La2Co2NiPtAs4 in C222
functional: DFT-PBEsol
average distance between Pt and its 4 nearest neighbours: 2.471 Å

PdPtTe2O6 in P-1
functional: r²SCAN+rVV10
average distance between Pt and its 4 nearest neighbours: 2.012 Å